DFT results

With LDA, we obtain for selenium (Se) in Cmme (remark: without LO-TO splitting) a maximum zone-center phonon frequency (no LO-TO splitting) of 376 cm⁻¹. Experimentally, Se (trigonal, P3121) has a highest zone-centre phonon of 237 cm⁻¹ (A1 Raman).
Calculations on titania (TiO₂) in Pna2₁ with PBEsol (remark: without LO-TO splitting) yield a maximum zone-center phonon frequency (no LO-TO splitting) of 995 cm⁻¹. When TiO2 (rutile, P42/mnm) is measured, the highest zone-centre phonon is 826 cm⁻¹ (single crystal, B2g mode).
With r2SCAN+D3(BJ), we obtain for Ag1 Ca1 Cl1 Se1 in R3̄m (remark: without LO-TO splitting) a maximum zone-center phonon frequency (no LO-TO splitting) of 260 cm⁻¹.
Calculations on In2Al2NP3 in Amm2 with PBEsol (remark: without LO-TO splitting) yield a maximum zone-center phonon frequency (no LO-TO splitting) of 587 cm⁻¹.